Computed values

Compound; Symmetry; Case; Functional; Remark; Result
Fe₂Al; P3̄m1; (0001) face, d_slab = 5.1 Å; HSE06; -; "DOS near E_F (about ±0.2 eV) 0.231 states/eV per atom; degree of spin polarisation around E_F -20.75 %; maximum site-projected spin moment 2.938 Bohr magnetons"
UWC₂; Pnma; -; r²SCAN; -; average volume per atom 12.5 Å^3/atom
TaNb₂Si₂; P4/mbm; neutral missing silicon atom (v_Si), supercell of 30 atoms; GGA-PBEsol; -; DOS near E_F (about ±0.4 eV) 0.487 states/eV per atom
Ir₂In₅; -; thin (001)-oriented layer, ≈11 Å thick, In → Zn substitution at the outermost In sites; GGA-PBEsol; -; work function φ 4.41 eV
In4GaAl2N7; Cm; neutral In vacancy (site 4 of 4), 28-atom cell, from the pure elements; AM05; doubtful: it includes the strain energy of another functional's geometry; formation enthalpy 6.21 eV
Sc₂Zr₂BiAs; I4mm; neutral zirconium antisite on the bismuth site (Zr_Bi), 30-atom cell, chemical potentials of the pure elements; LDA; doubtful: it includes the strain energy of another functional's geometry; formation enthalpy 3.29 eV
Ca₂Au₄Ga₃Sn; P4̄m2; neutral missing gold atom (v_Au) (site 2 of 3), supercell of 30 atoms; r²SCAN; -; DOS near E_F (about ±0.4 eV) 0.398 states/eV per atom
TiV₂Si₆; C222; (0 0 1) face, d_slab = 12.8 Å; GGA-PBEsol; -; surface energy γ 2.46 J/m^2
ordered Ta₀.₂₅Nb₀.₇₅Al₃; P2/m; neutral missing aluminum atom (v_Al) (site 2 of 6), supercell of 32 atoms; GGA-PBEsol; -; DOS near E_F (about ±0.4 eV) 0.366 states/eV per atom
YZrB₄; P6/mmm; -; PET-MAD-S 1.6 (machine-learned potential); -; min. optical phonon freq. at Γ (imag. as negative) 181.2 cm^-1
ordered In₀.₅Al₀.₅As₀.₂₅Sb₀.₇₅; P3m1; (112̄0) face, d_slab = 4.4 Å; GGA-PBEsol; -; calculated band gap 1.53 eV
CaTiGeO5; C2/c; Bi substituting for Ge, 1 in 4; r²SCAN; -; "a-axis lattice constant 6.600 Å; cell length b 9.103 Å; unit cell dimension c 7.203 Å; average nearest-neighbor distance at the 4-coordinate dopant site 2.090 Å; relative variation of the volume per atom 2.359 %"
ZrRu₂Sn; P4/mmm; neutral missing ruthenium atom (v_Ru), supercell of 32 atoms; r²SCAN; -; "avg. 1NN radial relaxation around the defect (+ outward, − inward) -0.050 Å; maximum host-atom displacement Δr_max 0.058 Å"
Ni2AuIn2; P3m1; neutral Au vacancy (11-fold site), 30-atom cell; r²SCAN; -; "avg. 1NN radial relaxation around the defect (+ outward, − inward) -0.041 Å; maximum host-atom displacement Δr_max 0.121 Å"
ordered Ru₂ZnSn₀.₅Ge₀.₅; P4/mmm; -; r2SCAN+rVV10+SOC; -; DOS near E_F (about ±0.4 eV) 0.866 states/eV per atom
SnTaVS₆; Cm; -; LDA; -; calculated band gap 0.00 eV
CoCrP₂; Pmc2₁; (0 1 0) face, d_slab = 11.5 Å; MACE-MPA-0 (machine-learned potential); -; surface energy γ 2.16 J/m^2
NiSiSe; Pca21; (100) surface, 8.5 Å film; r2SCAN+rVV10; doubtful: the gap is so narrow that the bands may be crossed or inverted; calculated E_g^dir 0.188 eV
Ir3Rh2; I4/mmm; (110) surface, 3.8 Å film; r²SCAN; -; "average nearest-neighbor distance 2.547 Å; vertical distance between the film's topmost and bottommost nuclei 1.844 Å; shortest interatomic distance 2.484 Å"
Cs2NaErCl6; Fm-3m; Sc substituting for Er, 1 in 4; GGA-PBEsol; -; "a-axis lattice constant 10.58 Å; average nearest-neighbor distance at the 6-coordinate dopant site 2.480 Å; relative variation of the volume per atom -1.368 %"
Cd₃SSe₂; Cc; (0 1 0) face, d_slab = 6.4 Å; HSE06; -; calculated band gap 2.38 eV
Mg₂TaPt₃; P4/mmm; -; r²SCAN; -; DOS near E_F (about ±0.4 eV) 0.402 states/eV per atom
VMoC; P3m1; (112̄0) face, d_slab = 5.9 Å; HSE06; doubtful: it includes the strain energy of another functional's geometry; surface energy γ 3.63 J/m^2
Mn₂Co₃Al; Cmmm; (1 0 0) face, d_slab = 7.9 Å; r²SCAN; -; "DOS near E_F (about ±0.2 eV) 0.511 states/eV per atom; degree of spin polarisation around E_F 26.48 %; maximum site-projected spin moment 3.620 Bohr magnetons"